formula; symmetry; method; result
bromine monochloride; Cmcm, orthorhombic; rev-vdW-DF2; density 3.35 g/cm³
LaAu2; I4/mmm, tetragonal; r2SCAN+rVV10; "density 12.59 g/cm³; energy relative to competing phases 47 meV atom⁻¹; atomisation energy per atom 4.76 eV per atom; DOS at E_F 0.49 per eV per atom"